{"compound": "Si(110) with an Er₃Si₅ overlayer, with C segregation", "method": "DFT-r2SCAN", "interface energy per unit area [J m⁻²]": 0.67}
{"compound": "3C-SiC(110) with a CoSi₂ overlayer", "method": "DFT-r2SCAN", "interface energy per unit area [J m⁻²]": 2.25}
{"compound": "Cu on 3C-SiC(001)", "method": "DFT-r2SCAN", "interface energy per unit area [J m⁻²]": 1.52}
{"compound": "InP(100) with a Sc₃Si₅ overlayer", "method": "DFT-r2SCAN", "interface energy per unit area [J m⁻²]": 0.13}
{"compound": "La5Si3 on Si(001), with segregated N", "method": "DFT-r2SCAN", "interface energy per unit area [J m⁻²]": -0.40}
{"compound": "GaAs(100) with a TaAl₃ overlayer", "method": "DFT-r2SCAN", "interface energy per unit area [J m⁻²]": 0.93}
{"compound": "NiP3 on AlGaN2(000-1)", "method": "DFT-r2SCAN", "interface energy per unit area [J m⁻²]": 1.98}
{"compound": "CdZnTe₂(110) with a Zr₂Pd overlayer", "method": "DFT-r2SCAN", "interface energy per unit area [J m⁻²]": 0.26}
{"compound": "La2Ni3 on diamond(111)", "method": "DFT-r2SCAN", "interface energy per unit area [J m⁻²]": 2.79}
{"compound": "SiGe(100) with a CoSi₂ overlayer", "method": "DFT-r2SCAN", "interface energy per unit area [J m⁻²]": 1.30}
{"compound": "O-terminated diamond(100) with a NiBi₂ overlayer", "method": "DFT-r2SCAN", "interface energy per unit area [J m⁻²]": -1.34}
{"compound": "AlN(0001̄) with a TiC overlayer", "method": "DFT-r2SCAN", "interface energy per unit area [J m⁻²]": 1.40}
{"compound": "YIn3 on SiGe(001)", "method": "DFT-r2SCAN", "interface energy per unit area [J m⁻²]": 0.54}
{"compound": "diamond(100) with a Nb₃Sb overlayer", "method": "DFT-r2SCAN", "interface energy per unit area [J m⁻²]": 3.79}
{"compound": "Si(100) with a PdGe overlayer", "method": "DFT-r2SCAN", "interface energy per unit area [J m⁻²]": 0.53}
{"compound": "β-Ga₂O₃(100) with a TiRh₃ overlayer", "method": "DFT-r2SCAN", "interface energy per unit area [J m⁻²]": 0.29}